Calculated properties

r2SCAN meta-GGA predicts that Ni6SnPb (Cmmm) has a volume per atom of 12.9 Å³ per atom. MACE-MPA-0 (machine-learned potential) gives MgCr2SnO6 (R3) a volume per atom of 10.9 Å³ per atom. HSE06 hybrid DFT gives Ni<sub>2</sub>Pt<sub>2</sub>W (C2/m) a volume per atom of 13.3 Å³ per atom. DFT-LDA gives AlGa<sub>2</sub>AsSb<sub>2</sub> (P3m1) a volume per atom of 26.2 Å³ per atom. TM gives TaSc<sub>6</sub>O<sub>12</sub> (R-3) a volume per atom of 11.5 Å³ per atom. r2SCAN+D3(BJ) predicts that trigonal S1 Se1 Te2 Ti2 (P3m1, trigonal) has a volume per atom of 23.9 Å³ per atom. HISS gives Ga3B2NP4 (R3m) a volume per atom of 14.6 Å³ per atom. HSE06 hybrid DFT gives Cs2LiIrCl6 (Fm-3m) a volume per atom of 26.4 Å³ per atom. MS1 gives CrNb<sub>3</sub>C<sub>4</sub> (Pm-3m) (-2% isotropic strain within the (001) plane) a volume per atom of 10.4 Å³ per atom. rVV10 gives WMgSe<sub>4</sub> (C2/c) a volume per atom of 25.5 Å³ per atom. PET-OMat-S (machine-learned potential) gives BeZnS2 (P-4m2) (+1.5% biaxial strain in the (001) plane) a volume per atom of 17.5 Å³ per atom. r2SCAN+D3(BJ) gives TiP<sub>2</sub>O<sub>6</sub>F<sub>2</sub> (P-3m1) (-1.5% isotropic strain within the (0001) plane) a volume per atom of 12.5 Å³ per atom. HISS gives GaAlBa<sub>6</sub>O<sub>10</sub> (I-42m) a volume per atom of 16.8 Å³ per atom. r2SCAN+D3(BJ) gives TiSe<sub>2</sub>Cl<sub>2</sub> (P-1) a volume per atom of 23.3 Å³ per atom. HISS predicts that Fr3CsPt2H4 (Amm2) has a volume per atom of 27.5 Å³ per atom. WC predicts that Ag2HgBr2I2 (P1) has a volume per atom of 32.9 Å³ per atom.